DFT results

| Compound | Symmetry | System | Theory | Computed band gap [eV] |
|---|---|---|---|---|
| ScNi5 | #191 | - | r2SCAN | 0.00 |
| Y2Te3 | #70 | - | HISS | 1.55 |
| NbSnSe4 | C2/m | - | LDA+SOC | 0.00 |
| BeSnPSb | #9 | - | HSE06 | 0.65 |
| FeCr2Se4 | #12 | (010) slab, 3.6 Å film | PBEsol+DMFT | 0.00 |
| Zr5Ru4Cu | #123 | (110) slab, 9.1 Å film | WC | 0.00 |
| CoAgCu2 | #160 | (11-20) slab, 3.9 Å film | HSE06 | 0.00 |
| GaBP2 | P3m1 | - | HSE06 | 0.90 |